Simulation summary

## Ag2PbGeS4 in Ama2
DFT (r2SCAN) results
maximum TSM electromechanical coupling k²: 28.7 %
max. e31,f (clamped film): 0.95 C/m²